RPBE on r²SCAN+rVV10 geometries run on a shorted capacitor of polar (Pca21) Hf0.5Zr0.5O2 (111) between Ru(0001) electrodes, 6 cation planes thick, ordered alloy, hcp Ru strained to fit the film, abrupt single-domain model, polarization counted from cubic fluorite, with Al in place of all the outermost cations and 1/2 O removed for each outermost cation at its top interface, at the top electrode (remark: the same calculation in r2SCAN+rVV10 missed its lab check; includes any change in the interface's bonding) finished: ΔΦB for electrons (P away from electrode − P toward electrode) = 0.10 eV
TASK on r²SCAN+rVV10 geometries run on wurtzite AlN(0001) capacitor with short-circuited Ir(110) electrodes, thickness = 8 cation planes, misfit strain applied to the fcc Ir electrodes, abrupt interfaces and a single domain assumed (remark: the same calculation in r2SCAN+rVV10 missed its lab check; includes any change in the interface's bonding) finished: ΔΦB for electrons (P away from electrode − P toward electrode) = 0.58 eV
PBEsol with a finer k-mesh on r²SCAN+rVV10 geometries run on shorted parallel-plate capacitor made of (0001)-oriented WZ Al₀.₆₇Sc₀.₃₃N and (001)-oriented, aluminum-terminated IrAl electrodes, t = 8 cation layers, ordered zigzag chains of minority cations, IrAl (CsCl type) strained to film, monodomain, abrupt interfaces (remark: the same calculation in r2SCAN+rVV10 missed its lab check; the electrode is strained by up to 5.7%; a band edge may be pinned at the Fermi level; includes any change in the interface's bonding) finished: ΔΦB for electrons (P away from electrode − P toward electrode) = -1.10 eV
LDA on r²SCAN+rVV10 geometries run on (001)-oriented polar orthorhombic ZrO₂ (space group Pca2_1) between short-circuited titanium-terminated TiN(111) electrodes, 6 cation monolayers, rocksalt TiN epitaxially strained to the ferroelectric, atomically sharp interfaces, monodomain, P referenced to the Fm-3m fluorite phase (remark: the same calculation in r2SCAN+rVV10 missed its lab check; the film is so thin that its interfaces distort its middle; a band edge may be pinned at the Fermi level; includes any change in the interface's bonding) finished: ΔΦB for electrons (P away from electrode − P toward electrode) = 0.22 eV
PBEsol with a finer k-mesh on r²SCAN+rVV10 geometries run on short-circuited NiAl(110)/ZrO₂(001)/NiAl(110) capacitor with a ferroelectric Pca2_1 film, 8 cation layers thick, CsCl-type NiAl strained to match the film, abrupt interfaces, single domain, polarization referenced to cubic fluorite (remark: the same calculation in r2SCAN+rVV10 missed its lab check; the electrode is strained by up to 7.8%; an electrode reconstructed; includes any change in the interface's bonding) finished: ΔΦB for electrons (P away from electrode − P toward electrode) = 0.36 eV
RPBE on r²SCAN+rVV10 geometries run on polar Pca2_1 Hf₀.₅Zr₀.₅O₂(001) slab between the (110) faces of two molybdenum electrodes shorted together, 8 cation planes thick, ordered alloy, bcc Mo strained to fit the film, abrupt single-domain model, polarization counted from cubic fluorite, with La in place of all the outermost cations and 1/2 O removed for each outermost cation at its top interface, at the top electrode (remark: the same calculation in r2SCAN+rVV10 missed its lab check; includes any change in the interface's bonding) finished: ΔΦB for electrons (P away from electrode − P toward electrode) = 0.70 eV
spin-polarized r²SCAN+rVV10 on geometries relaxed without spin run on tetragonal-phase (P4mm) PbTiO₃(001) with RuO₂-terminated SrRuO₃(001) top and bottom contacts shorted together, film: 13 cation layers, termination: PbO, electrodes: SrRuO₃ (cubic perovskite) strained to the film, model: abrupt single-domain (remark: the same calculation in r2SCAN+rVV10 missed its lab check; a band edge is near the Fermi level in r2SCAN+rVV10, so carriers may spill into the film; includes any change in the interface's bonding) finished: ΔΦB for electrons (P away from electrode − P toward electrode) = 0.98 eV
LDA on r²SCAN+rVV10 geometries run on a shorted capacitor of wurtzite Al0.67Sc0.33N (0001) between Al(111) electrodes, 10 cation planes thick, ordered alloy with zigzag chains of the rarer cation, fcc Al strained to fit the film, abrupt single-domain model (remark: the same calculation in r2SCAN+rVV10 missed its lab check; an electrode reconstructed; includes any change in the interface's bonding) finished: ΔΦB for electrons (P away from electrode − P toward electrode) = -0.12 eV
PBEsol on r²SCAN+rVV10 geometries run on a shorted capacitor of tetragonal (P4mm) BaTiO3 (001) between RuO2-ended SrRuO3(001) electrodes, 17 cation planes thick, ending in BaO, cubic perovskite SrRuO3 strained to fit the film, abrupt single-domain model, with Pb in place of all the outermost cations at its top interface, at the bottom electrode (remark: the same calculation in r2SCAN+rVV10 missed its lab check; sensitive to spin; a band edge may be pinned at the Fermi level; a band edge is near the Fermi level in r2SCAN+rVV10, so carriers may spill into the film; includes any change in the interface's bonding) finished: ΔΦB for electrons (P away from electrode − P toward electrode) = 0.75 eV
TASK on r²SCAN+rVV10 geometries run on a shorted capacitor of polar (Pca21) Hf0.5Zr0.5O2 (001) between Ta(001) electrodes, 8 cation planes thick, ordered alloy, bcc Ta strained to fit the film, abrupt single-domain model, polarization counted from cubic fluorite (remark: the same calculation in r2SCAN+rVV10 missed its lab check; includes any change in the interface's bonding) finished: ΔΦB for electrons (P away from electrode − P toward electrode) = 0.39 eV
TASK on r²SCAN+rVV10 geometries run on short-circuited capacitor of tetragonal P4mm PbTiO₃(001) with Ir-terminated IrAl(001) electrodes, 16 cation planes thick, ending in TiO2 below and PbO above, CsCl-type IrAl strained to fit the film, abrupt single-domain model, at the bottom electrode (remark: the same calculation in r2SCAN+rVV10 missed its lab check; the electrode is strained by up to 8.3%; carriers spilled into the film in r2SCAN+rVV10, so barriers and fields reflect a pinned band edge, not the interface; includes any change in the interface's bonding) finished: ΔΦB for electrons (P away from electrode − P toward electrode) = 1.19 eV
r²SCAN+rVV10 run on a shorted capacitor of tetragonal (P4mm) PbZr0.5Ti0.5O3 (001) between Ag(001) electrodes, 17 cation planes thick, ending in (Zr,Ti)O2, ordered alloy, fcc Ag strained to fit the film, abrupt single-domain model (remark: this method missed its lab check; sensitive to the k-mesh; a band edge is near the Fermi level in r2SCAN+rVV10, so carriers may spill into the film; includes any change in the interface's bonding) finished: ΔΦB for electrons (P away from electrode − P toward electrode) = 1.59 eV, Φn(P away from electrode) − Φn(P toward electrode), scaled to a thick film = 1.91 eV, effective screening length λ = 0.100 angstrom
RPBE on r²SCAN+rVV10 geometries run on a shorted capacitor of wurtzite Al0.67Sc0.33N (0001) on Ti-ended TiN(111) and under Al(111), 8 cation planes thick, ordered alloy with zigzag chains of the rarer cation, rock-salt TiN and fcc Al strained to fit the film, abrupt single-domain model, at the top electrode (remark: the same calculation in r2SCAN+rVV10 missed its lab check; the bottom electrode is strained by up to 5.6%; an electrode reconstructed; includes any change in the interface's bonding) finished: ΔΦB for electrons (P away from electrode − P toward electrode) = 0.05 eV
PBEsol with a finer k-mesh on r²SCAN+rVV10 geometries run on polar Pca2_1 HfO₂(001) slab between the (110) faces of two vanadium electrodes shorted together, body-centred cubic V strained onto a film of 8 cation planes, atomically abrupt contacts, single-domain state, zero of polarisation at cubic fluorite (remark: the same calculation in r2SCAN+rVV10 missed its lab check; includes any change in the interface's bonding) finished: ΔΦB for electrons (P away from electrode − P toward electrode) = 0.29 eV
LDA on r²SCAN+rVV10 geometries run on tetragonal P4mm PbTiO₃(001) ferroelectric capacitor with Pt(001) electrodes under short-circuit boundary conditions, 16 cation planes thick, ending in TiO2 below and PbO above, fcc Pt strained to fit the film, abrupt single-domain model, at the top electrode (remark: the same calculation in r2SCAN+rVV10 missed its lab check; a band edge is near the Fermi level in r2SCAN+rVV10, so carriers may spill into the film; includes any change in the interface's bonding) finished: ΔΦB for electrons (P away from electrode − P toward electrode) = 0.25 eV
LDA on r²SCAN+rVV10 geometries run on polar Pca2_1 HfO₂(001) slab between the (111) faces of two iridium electrodes shorted together, monodomain ferroelectric 8 cation layers thick, fcc Ir strained to be commensurate with it, sharp interfaces, zero of polarization at cubic fluorite (remark: the same calculation in r2SCAN+rVV10 missed its lab check; the electrode is strained by up to 6.4%; includes any change in the interface's bonding) finished: ΔΦB for electrons (P away from electrode − P toward electrode) = -0.04 eV
TASK on r²SCAN+rVV10 geometries run on (001)-oriented polar orthorhombic Hf₀.₅Zr₀.₅O₂ (space group Pca2_1) between short-circuited carbon-terminated TiC(111) electrodes, 8 cation planes thick, ordered alloy, rock-salt TiC strained to fit the film, single domain, polarization counted from cubic fluorite (remark: the same calculation in r2SCAN+rVV10 missed its lab check; an electrode reconstructed; an interface reacted; includes any change in the interface's bonding) finished: ΔΦB for electrons (P away from electrode − P toward electrode) = -0.23 eV
PBEsol with a finer k-mesh on r²SCAN+rVV10 geometries run on wurtzite GaN(0001) capacitor with short-circuited Ta(110) electrodes, 8 cation planes thick, bcc Ta strained to fit the film, single domain (remark: the same calculation in r2SCAN+rVV10 missed its lab check; an interface reacted; carriers spilled into the film in r2SCAN+rVV10, so barriers and fields reflect a pinned band edge, not the interface; includes any change in the interface's bonding) finished: ΔΦB for electrons (P away from electrode − P toward electrode) = -1.25 eV
PBEsol on r²SCAN+rVV10 geometries run on tetragonal-phase (P4mm) BaTiO₃(001) with VO₂-terminated SrVO₃(001) top and bottom contacts shorted together, film: 17 cation layers, termination: BaO, electrodes: SrVO₃ (cubic perovskite) strained to the film, model: abrupt single-domain (remark: the same calculation in r2SCAN+rVV10 missed its lab check; carriers spilled into the film in r2SCAN+rVV10, so barriers and fields reflect a pinned band edge, not the interface; includes any change in the interface's bonding) finished: ΔΦB for electrons (P away from electrode − P toward electrode) = 0.54 eV
spin-polarized r²SCAN+rVV10 on geometries relaxed without spin run on a shorted capacitor of polar (Pca21) Hf0.5Zr0.5O2 (111) between Ti(0001) electrodes, 6 cation planes thick, ordered alloy, hcp Ti strained to fit the film, abrupt single-domain model, polarization counted from cubic fluorite (remark: the same calculation in r2SCAN+rVV10 missed its lab check; the electrode is strained by up to 7.9%; an electrode reconstructed; includes any change in the interface's bonding) finished: ΔΦB for electrons (P away from electrode − P toward electrode) = -0.15 eV
PBEsol with a finer k-mesh on r²SCAN+rVV10 geometries run on short-circuited TaN(110)/Hf₀.₅Zr₀.₅O₂(001)/TaN(110) capacitor with a ferroelectric Pca2_1 film, 8 cation layers, ordered alloy, rock-salt TaN strained to match the film, abrupt interfaces, single domain, polarization referenced to cubic fluorite (remark: the same calculation in r2SCAN+rVV10 missed its lab check; includes any change in the interface's bonding) finished: ΔΦB for electrons (P away from electrode − P toward electrode) = 0.61 eV
LDA on r²SCAN+rVV10 geometries run on tetragonal P4mm KNbO₃(001) ferroelectric capacitor with Rh(001) electrodes under short-circuit boundary conditions, 17 cation planes thick, ending in NbO2, fcc Rh strained to fit the film, abrupt single-domain model (remark: the same calculation in r2SCAN+rVV10 missed its lab check; sensitive to the k-mesh; carriers spilled into the film in r2SCAN+rVV10, so barriers and fields reflect a pinned band edge, not the interface; includes any change in the interface's bonding) finished: ΔΦB for electrons (P away from electrode − P toward electrode) = 0.57 eV
PBEsol with a finer k-mesh on r²SCAN+rVV10 geometries run on polar Pca2_1 HfO₂(001) slab between the (0001) faces of two rhenium electrodes shorted together, 8 cation layers thick, hcp Re strained to match the film, abrupt interfaces, single domain, polarization relative to cubic fluorite (remark: the same calculation in r2SCAN+rVV10 missed its lab check; the electrode is strained by up to 5.3%; includes any change in the interface's bonding) finished: ΔΦB for electrons (P away from electrode − P toward electrode) = -0.97 eV
LDA on r²SCAN+rVV10 geometries run on short-circuited CoAl(110)/HfO₂(001)/CoAl(110) capacitor with a ferroelectric Pca2_1 film, 8 cation layers thick, CsCl-type CoAl strained to match the film, abrupt interfaces, single domain, polarization referenced to cubic fluorite (remark: the same calculation in r2SCAN+rVV10 missed its lab check; the electrode is strained by up to 7.3%; includes any change in the interface's bonding) finished: ΔΦB for electrons (P away from electrode − P toward electrode) = -0.84 eV
PBEsol with a finer k-mesh on r²SCAN+rVV10 geometries run on (001)-oriented polar orthorhombic HfO₂ (space group Pca2_1) between short-circuited nitrogen-terminated NbN(111) electrodes, 8 cation monolayers, rocksalt NbN epitaxially strained to the ferroelectric, atomically sharp interfaces, monodomain, P referenced to the Fm-3m fluorite phase (remark: the same calculation in r2SCAN+rVV10 missed its lab check; an electrode reconstructed; includes any change in the interface's bonding) finished: ΔΦB for electrons (P away from electrode − P toward electrode) = -0.92 eV
PBEsol on r²SCAN+rVV10 geometries run on shorted capacitor of polar (Pca21) Hf0.5Zr0.5O2 (001) on W(110) and under Mo(110), 8 cation planes thick, ordered alloy, bcc W and bcc Mo strained to fit the film, abrupt single-domain model, polarization counted from cubic fluorite, at the bottom electrode (remark: the same calculation in r2SCAN+rVV10 missed its lab check; sensitive to the k-mesh; includes any change in the interface's bonding) finished: ΔΦB for electrons (P away from electrode − P toward electrode) = -0.26 eV
LDA on r²SCAN+rVV10 geometries run on a shorted capacitor of wurtzite Zn0.67Mg0.33O (0001) between Ti-ended TiN(111) electrodes, 8 cation planes thick, ordered alloy with zigzag chains of the rarer cation, rock-salt TiN strained to fit the film, single domain (remark: the same calculation in r2SCAN+rVV10 missed its lab check; the electrode is strained by up to 6.1%; an interface reacted; carriers spilled into the film in r2SCAN+rVV10, so barriers and fields reflect a pinned band edge, not the interface; includes any change in the interface's bonding) finished: ΔΦB for electrons (P away from electrode − P toward electrode) = -1.22 eV
PBEsol on r²SCAN+rVV10 geometries run on (001)-oriented polar orthorhombic Hf₀.₅Zr₀.₅O₂ (space group Pca2_1) between short-circuited titanium-terminated TiN(111) electrodes, 8 cation planes thick, ordered alloy, rock-salt TiN strained to fit the film, abrupt single-domain model, polarization counted from cubic fluorite, with 1/2 O removed for each outermost cation at its top interface, at the top electrode (remark: the same calculation in r2SCAN+rVV10 missed its lab check; includes any change in the interface's bonding) finished: ΔΦB for electrons (P away from electrode − P toward electrode) = 0.34 eV
PBEsol with a finer k-mesh on r²SCAN+rVV10 geometries run on shorted metal-insulator-metal capacitor with CoSi₂(110) electrodes and a wurtzite AlN(0001) dielectric, CaF₂-structure CoSi₂ strained onto a film of 8 cation planes, atomically abrupt contacts, single-domain state (remark: the same calculation in r2SCAN+rVV10 missed its lab check; includes any change in the interface's bonding) finished: ΔΦB for electrons (P away from electrode − P toward electrode) = -1.02 eV
PBEsol with a finer k-mesh on r²SCAN+rVV10 geometries run on a shorted capacitor of polar (Pca21) HfO2 (001) between Ta-ended TaN(111) electrodes, 8 cation planes thick, rock-salt TaN strained to fit the film, abrupt single-domain model, polarization counted from cubic fluorite (remark: the same calculation in r2SCAN+rVV10 missed its lab check; an electrode reconstructed; includes any change in the interface's bonding) finished: ΔΦB for electrons (P away from electrode − P toward electrode) = -0.62 eV
RPBE on r²SCAN+rVV10 geometries run on metal-ferroelectric-metal stack of (111)-oriented Pca2_1 HfO₂ and Al(111) electrodes at zero bias, monodomain ferroelectric 6 cation layers thick, fcc Al strained to be commensurate with it, sharp interfaces, zero of polarization at cubic fluorite (remark: the same calculation in r2SCAN+rVV10 missed its lab check; includes any change in the interface's bonding) finished: ΔΦB for electrons (P away from electrode − P toward electrode) = -0.15 eV
RPBE on r²SCAN+rVV10 geometries run on a shorted capacitor of wurtzite Ga0.67Sc0.33N (0001) between Mo-ended MoN(0001) electrodes, 8 cation planes thick, ordered alloy with zigzag chains of the rarer cation, NiAs-type MoN strained to fit the film, single domain (remark: the same calculation in r2SCAN+rVV10 missed its lab check; an interface reacted; includes any change in the interface's bonding) finished: ΔΦB for electrons (P away from electrode − P toward electrode) = 0.00 eV